First-principles data

Compound, Space group, Functional, Formation energy per atom [eV per atom]
TaCu₂, I4/mmm, GGA-PBEsol, 0.09
Al₃NiPt₄, I4/mmm, PET-OMat-S (machine-learned potential), -0.84
LiCd2GaSe4, I-4, PET-OMat-S (machine-learned potential), -0.77
Ag₃NbS₂Se₂, Cmm2, PET-OMat-S (machine-learned potential), -0.47
MgGaAsO, Pca21, GGA-PBEsol, -1.27
Cs₃AuO, Pm3̄m, r²SCAN, -0.78
SrBaMgPAs, Cmc2₁, GGA-PBEsol, -1.04
CdSc₂O₄, Fd3̄m, DFT-LDA, -3.20